Computed values

With r2SCAN, we obtain for Ti₂MnCo₃ (P3̄m1) (remark: metallic, and in good metals electrons carry most of the heat) a bulk over shear modulus of 1.66, a longitudinal sound speed of 6.48 km/s, a transverse sound speed of 3.75 km/s, a mean sound speed of 4.16 km/s, a Debye temperature of 529 K and a minimum lattice thermal conductivity of 1.4 W/(m K).
With r2SCAN+rVV10, we obtain for Ba₂SnTe₅ (Pnma) a bulk over shear modulus of 1.64, a longitudinal sound speed of 3.07 km/s, a transverse sound speed of 1.78 km/s, a mean sound speed of 1.97 km/s, a Debye temperature of 177 K and a minimum lattice thermal conductivity of 0.33 W/(m K).
Calculations on Mo₅B₃ (I4/mcm) with r2SCAN (remark: metallic, and in good metals electrons carry most of the heat) yield a bulk over shear modulus of 1.74, a longitudinal sound speed of 7.78 km/s, a transverse sound speed of 4.44 km/s, a mean sound speed of 4.93 km/s, a Debye temperature of 646 K and a minimum lattice thermal conductivity of 1.8 W/(m K).
Calculations on Y2HfAl9 (P4/mmm) with r2SCAN (remark: metallic, and in good metals electrons carry most of the heat) yield a bulk over shear modulus of 1.28, a longitudinal sound speed of 6.39 km/s, a transverse sound speed of 3.95 km/s, a mean sound speed of 4.36 km/s, a Debye temperature of 492 K and a minimum lattice thermal conductivity of 1.1 W/(m K).
Calculations on CaRuP (P4/nmm) with r2SCAN (remark: metallic, and in good metals electrons carry most of the heat) yield a bulk over shear modulus of 1.43, a longitudinal sound speed of 5.05 km/s, a transverse sound speed of 3.04 km/s, a mean sound speed of 3.36 km/s, a Debye temperature of 379 K and a minimum lattice thermal conductivity of 0.89 W/(m K).
With r2SCAN, we obtain for Sc₂RhSi₃ (Cm) (remark: metallic, and in good metals electrons carry most of the heat) a bulk over shear modulus of 2.30, a longitudinal sound speed of 6.47 km/s, a transverse sound speed of 3.39 km/s, a mean sound speed of 3.80 km/s, a Debye temperature of 448 K and a minimum lattice thermal conductivity of 1.2 W/(m K).
With r2SCAN, we obtain for Bi₁₂TiO₂₀ (I23) a bulk over shear modulus of 1.93, a longitudinal sound speed of 3.40 km/s, a transverse sound speed of 1.88 km/s, a mean sound speed of 2.10 km/s, a Debye temperature of 247 K and a minimum lattice thermal conductivity of 0.62 W/(m K).
Calculations on CaMoB₄ (P6/mmm) with r2SCAN (remark: metallic, and in good metals electrons carry most of the heat) yield a bulk over shear modulus of 1.02, a longitudinal sound speed of 9.69 km/s, a transverse sound speed of 6.31 km/s, a mean sound speed of 6.92 km/s, a Debye temperature of 955 K and a minimum lattice thermal conductivity of 2.7 W/(m K).
With r2SCAN, we obtain for CaY₂Ni₄Ga₂ (C2/m) (remark: metallic, and in good metals electrons carry most of the heat) a bulk over shear modulus of 2.72, a longitudinal sound speed of 4.79 km/s, a transverse sound speed of 2.38 km/s, a mean sound speed of 2.67 km/s, a Debye temperature of 304 K and a minimum lattice thermal conductivity of 0.78 W/(m K).
With r2SCAN, we obtain for Hf₂Mn₅B₄ (Fmmm) (remark: metallic, and in good metals electrons carry most of the heat) a bulk over shear modulus of 1.60, a longitudinal sound speed of 5.96 km/s, a transverse sound speed of 3.48 km/s, a mean sound speed of 3.86 km/s, a Debye temperature of 513 K and a minimum lattice thermal conductivity of 1.4 W/(m K).
Calculations on MgTeO₄ (P2/c) with r2SCAN yield a bulk over shear modulus of 1.65, a longitudinal sound speed of 6.86 km/s, a transverse sound speed of 3.97 km/s, a mean sound speed of 4.40 km/s, a Debye temperature of 589 K and a minimum lattice thermal conductivity of 1.7 W/(m K).
Calculations on terbium disulfide (TbS₂) (P2₁/c) with r2SCAN yield a bulk over shear modulus of 1.78, a longitudinal sound speed of 5.01 km/s, a transverse sound speed of 2.84 km/s, a mean sound speed of 3.15 km/s, a Debye temperature of 344 K and a minimum lattice thermal conductivity of 0.80 W/(m K).
With r2SCAN+rVV10, we obtain for HgCN2 (P21/c) a bulk over shear modulus of 3.66, a longitudinal sound speed of 3.00 km/s, a transverse sound speed of 1.34 km/s, a mean sound speed of 1.51 km/s, a Debye temperature of 183 K and a minimum lattice thermal conductivity of 0.52 W/(m K).
Calculations on SrMn₂F₆ (P3̄1m) with r2SCAN+U yield a bulk over shear modulus of 2.89, a longitudinal sound speed of 5.08 km/s, a transverse sound speed of 2.47 km/s, a mean sound speed of 2.78 km/s, a Debye temperature of 333 K and a minimum lattice thermal conductivity of 0.91 W/(m K).
Calculations on C₄H₄O₄Pb (P2₁/c) with r2SCAN+rVV10 yield a bulk over shear modulus of 2.37, a longitudinal sound speed of 3.10 km/s, a transverse sound speed of 1.61 km/s, a mean sound speed of 1.80 km/s, a Debye temperature of 246 K and a minimum lattice thermal conductivity of 0.74 W/(m K).
Calculations on CrRu₄Ga₃ (I4/mmm) with r2SCAN (remark: metallic, and in good metals electrons carry most of the heat) yield a bulk over shear modulus of 2.08, a longitudinal sound speed of 5.94 km/s, a transverse sound speed of 3.22 km/s, a mean sound speed of 3.59 km/s, a Debye temperature of 450 K and a minimum lattice thermal conductivity of 1.2 W/(m K).
With r2SCAN, we obtain for Co₂₄Ni₅ (I4̄3m) (remark: metallic, and in good metals electrons carry most of the heat) a bulk over shear modulus of 3.48, a longitudinal sound speed of 5.70 km/s, a transverse sound speed of 2.60 km/s, a mean sound speed of 2.93 km/s, a Debye temperature of 394 K and a minimum lattice thermal conductivity of 1.2 W/(m K).
With r2SCAN, we obtain for Ca₈Rh₂Ag (Cm) (remark: metallic, and in good metals electrons carry most of the heat) a bulk over shear modulus of 2.74, a longitudinal sound speed of 3.60 km/s, a transverse sound speed of 1.78 km/s, a mean sound speed of 2.00 km/s, a Debye temperature of 191 K and a minimum lattice thermal conductivity of 0.41 W/(m K).
With r2SCAN, we obtain for La4Au3Al (Pmm2) (remark: metallic, and in good metals electrons carry most of the heat) a bulk over shear modulus of 4.41, a longitudinal sound speed of 3.04 km/s, a transverse sound speed of 1.27 km/s, a mean sound speed of 1.44 km/s, a Debye temperature of 141 K and a minimum lattice thermal conductivity of 0.34 W/(m K).
Calculations on C4H8ErNO8 (P21) with r2SCAN+rVV10 yield a bulk over shear modulus of 2.07, a longitudinal sound speed of 4.70 km/s, a transverse sound speed of 2.55 km/s, a mean sound speed of 2.84 km/s, a Debye temperature of 402 K and a minimum lattice thermal conductivity of 1.2 W/(m K).
With r2SCAN, we obtain for MgAgSn₂ (P4/mmm) (remark: metallic, and in good metals electrons carry most of the heat) a bulk over shear modulus of 5.43, a longitudinal sound speed of 3.30 km/s, a transverse sound speed of 1.27 km/s, a mean sound speed of 1.44 km/s, a Debye temperature of 152 K and a minimum lattice thermal conductivity of 0.41 W/(m K).
With r2SCAN, we obtain for TiNbMoRh (P4mm) (remark: metallic, and in good metals electrons carry most of the heat) a bulk over shear modulus of 3.23, a longitudinal sound speed of 5.76 km/s, a transverse sound speed of 2.70 km/s, a mean sound speed of 3.04 km/s, a Debye temperature of 361 K and a minimum lattice thermal conductivity of 0.99 W/(m K).
With r2SCAN+rVV10, we obtain for NbSbF₁₀ (P1̄) a bulk over shear modulus of 1.64, a longitudinal sound speed of 2.64 km/s, a transverse sound speed of 1.53 km/s, a mean sound speed of 1.69 km/s, a Debye temperature of 208 K and a minimum lattice thermal conductivity of 0.54 W/(m K).
Calculations on Ta2Fe3Ru (P63/mmc) with r2SCAN (remark: metallic, and in good metals electrons carry most of the heat) yield a bulk over shear modulus of 2.49, a longitudinal sound speed of 4.93 km/s, a transverse sound speed of 2.52 km/s, a mean sound speed of 2.82 km/s, a Debye temperature of 349 K and a minimum lattice thermal conductivity of 0.96 W/(m K).
With r2SCAN+rVV10, we obtain for Ag3SF6 (Cmc21) (remark: metallic, and in good metals electrons carry most of the heat) a bulk over shear modulus of 4.70, a longitudinal sound speed of 2.84 km/s, a transverse sound speed of 1.16 km/s, a mean sound speed of 1.31 km/s, a Debye temperature of 160 K and a minimum lattice thermal conductivity of 0.48 W/(m K).
With r2SCAN, we obtain for YZr8 (I4/mmm) (remark: metallic, and in good metals electrons carry most of the heat) a bulk over shear modulus of 2.74, a longitudinal sound speed of 4.27 km/s, a transverse sound speed of 2.11 km/s, a mean sound speed of 2.37 km/s, a Debye temperature of 245 K and a minimum lattice thermal conductivity of 0.57 W/(m K).
With r2SCAN, we obtain for Nb₅RuIr₄ (P4/mmm) (remark: metallic, and in good metals electrons carry most of the heat) a bulk over shear modulus of 3.07, a longitudinal sound speed of 5.23 km/s, a transverse sound speed of 2.49 km/s, a mean sound speed of 2.80 km/s, a Debye temperature of 333 K and a minimum lattice thermal conductivity of 0.90 W/(m K).
With r2SCAN, we obtain for Mg9ZnIn2 (P4/mmm) (remark: metallic, and in good metals electrons carry most of the heat) a bulk over shear modulus of 1.97, a longitudinal sound speed of 4.79 km/s, a transverse sound speed of 2.63 km/s, a mean sound speed of 2.94 km/s, a Debye temperature of 315 K and a minimum lattice thermal conductivity of 0.73 W/(m K).
With r2SCAN, we obtain for KNaPrNbO₅ (P4/nmm) a bulk over shear modulus of 2.07, a longitudinal sound speed of 5.43 km/s, a transverse sound speed of 2.94 km/s, a mean sound speed of 3.28 km/s, a Debye temperature of 394 K and a minimum lattice thermal conductivity of 1.0 W/(m K).
With r2SCAN, we obtain for LaPdAu₂ (Cmcm) (remark: metallic, and in good metals electrons carry most of the heat) a bulk over shear modulus of 4.13, a longitudinal sound speed of 3.39 km/s, a transverse sound speed of 1.45 km/s, a mean sound speed of 1.64 km/s, a Debye temperature of 176 K and a minimum lattice thermal conductivity of 0.45 W/(m K).
With r2SCAN, we obtain for Sc₄TiTa₃N₈ (R3̄m) (remark: metallic, and in good metals electrons carry most of the heat) a bulk over shear modulus of 1.56, a longitudinal sound speed of 7.69 km/s, a transverse sound speed of 4.52 km/s, a mean sound speed of 5.01 km/s, a Debye temperature of 677 K and a minimum lattice thermal conductivity of 1.9 W/(m K).
With r2SCAN, we obtain for NdP₃O₉·3H₂O (P6̄) a bulk over shear modulus of 2.09, a longitudinal sound speed of 4.90 km/s, a transverse sound speed of 2.65 km/s, a mean sound speed of 2.96 km/s, a Debye temperature of 400 K and a minimum lattice thermal conductivity of 1.2 W/(m K).